DFT results

reaction Rh(C2H4)(acac)* → Rh(acac)* + C2H4* on Rh(100), acac: acetylacetonate; rev-vdW-DF2 (remark: this method missed its lab check); activation energy from the adsorbed reactant 0.64 eV